Computed values

Formula; Space group; System; Functional; Remark; Surface energy σ [J m⁻²]
In3GaN2As2 (010); Cm, No. 8; 7.7 Å thick film; r2SCAN meta-GGA; -; 0.66
Ba2CaAu (11-20); R3m, No. 160; 8.9 Å thick film; SOGGA; doubtful: it includes the strain energy of another functional's geometry; 0.44
Pu2Pd2In; P4/mbm; (101) surface, 5.2 Å film; PET-OMat-S (machine-learned potential); not the ground state; 1.00
NbPd2Al3 (101); P4/mmm, No. 123; 8.5 Å thick film; GGA-PBEsol; -; 1.98
TiWP2 (11-20); P-3m1, No. 164; 11.2 Å thick film; TM; doubtful: it includes the strain energy of another functional's geometry; 2.22
IrCuO4 (110); I41md, No. 109; 8.8 Å thick film; HISS; doubtful: it includes the strain energy of another functional's geometry; 1.07
CoNi2Zn (10-10); R-3m, No. 166; 4.3 Å thick film; r2SCAN meta-GGA; -; 1.95
Ca4Sb2N (100); I4/mmm, No. 139; 7.1 Å thick film; r2SCAN+SOC; doubtful: it includes the strain energy of another functional's geometry; 0.82
TiAg2 (10-11); P6/mmm, No. 191; 11.1 Å thick film; HSE06 hybrid DFT; doubtful: it includes the strain energy of another functional's geometry; 1.18
CaAg2Ga; R-3m; (10-10) surface, 6.5 Å film; HSE06 hybrid DFT; doubtful: it includes the strain energy of another functional's geometry; 0.78
InGaAl3Sb5 (010); Imm2, No. 44; 8.8 Å thick film; r2SCAN+SOC; doubtful: it includes the strain energy of another functional's geometry; 0.58
BaCaPt; P4/nmm; (001) surface, 16.1 Å film; HSE06 hybrid DFT; doubtful: it includes the strain energy of another functional's geometry; 0.28
Co2Ag (10-11); P-3m1, No. 164; 8.9 Å thick film; r2SCAN meta-GGA; -; 1.26
Pb2SnS3; Immm; (001) surface, 18.6 Å film; DFT-LDA; doubtful: it includes the strain energy of another functional's geometry; 0.54
Nb4WSi3 (101); I4/mcm, No. 140; 11.2 Å thick film; optB88-vdW; doubtful: it includes the strain energy of another functional's geometry; 2.39
Ni2MnGa (100); I4/mmm, No. 139; 7.5 Å thick film; r2SCAN meta-GGA; doubtful: it includes the strain energy of another functional's geometry; 1.94
PdZn3 (111); Pm-3m, No. 221; 8.8 Å thick film; PET-OMat-S (machine-learned potential); -; 0.77
RbLi2AcBi2; P-3m1; (11-20) surface, 9.8 Å film; r2SCAN meta-GGA; -; 0.54
Ca2Zn3Al (010); Cm, No. 8; 6.7 Å thick film; MACE-MPA-0 (machine-learned potential); -; 0.85
NbAu2Ag (110); P4/mmm, No. 123; 4.1 Å thick film; rMS-RPBEl; doubtful: it includes the strain energy of another functional's geometry; 1.40
CsAlTe2 (100); I4/mcm, No. 140; 9.0 Å thick film; PET-OMAD-S (machine-learned potential); -; 0.15
SnPo (110); F-43m, No. 216; 7.6 Å thick film; HSE06 hybrid DFT; doubtful: it includes the strain energy of another functional's geometry; 0.08
HfGeTe; P4/nmm; (100) surface, 3.8 Å film; r2SCAN meta-GGA; doubtful: it includes the strain energy of another functional's geometry; 0.73
Ca2PbBr6 (10-10); P-31m, No. 162; 12.6 Å thick film; r2SCAN+SOC; doubtful: it includes the strain energy of another functional's geometry; 0.35
YNb2Ru3 (110); P4/mmm, No. 123; 8.9 Å thick film; PET-OMAD-S (machine-learned potential); -; 1.92
Fe4PdNi7 (001); P-1, No. 2; 12.3 Å thick film; HSE06 hybrid DFT; doubtful: it includes the strain energy of another functional's geometry; 1.95
RhNiP (100); P4/nmm, No. 129; 8.7 Å thick film; HSE06 hybrid DFT; doubtful: it includes the strain energy of another functional's geometry; 1.94
TaNb5W2 (100); I4/mmm, No. 139; 4.6 Å thick film; HISS; doubtful: it includes the strain energy of another functional's geometry; 2.85
SrGa2Si2; P-3m1; (11-20) surface, 6.3 Å film; GGA-PBEsol; -; 0.78
WAlO4 (010); Cmmm, No. 65; 13.3 Å thick film; r2SCAN meta-GGA; -; 0.97
AgCu2; I4/mmm; (110) surface, 9.6 Å film; r2SCAN meta-GGA; -; 1.31
In2GaAs2Sb (10-10); P-3m1, No. 164; 3.4 Å thick film; HSE06 hybrid DFT; doubtful: it includes the strain energy of another functional's geometry; 0.65